Task: estimate the r2SCAN+DMFT on the frontier bands at 600 K, paramagnetic result for the rubidium silver vanadium chloride Rb2AgVCl6 (space group P-3m1) (bands: r2scan, kelvin: 600).
Answer: band gap in the paramagnetic state (frontier-band DMFT) 3.7 eV and paramagnetic-state persistent on-site moment (one Cartesian component) from dynamical mean-field theory on the frontier bands 2 μB